Simulation summary

Calculations on Li2N3Br [P4/mbm] with PET-OMat-S (machine-learned potential) (remark: without LO-TO splitting) yield a highest zone-center phonon of 2207 cm⁻¹.